At the RPBE against the same mixture relaxed again level, intermetallic Sr$_3$Hg$_3$Sn$_2$ (Cmcm, No. 63) (compare: mixture) shows a RPBE energy relative to the mixture of competing phases of 23 meV atom⁻¹.